Calculated properties

Crystal & Symmetry & Case & Theory & Computed Eg (direct) [eV] \\
\hline
Ag2SrTe2 & C2/c & (001) face, thickness t = 6.8 Å & HSE06 & 1.689 \\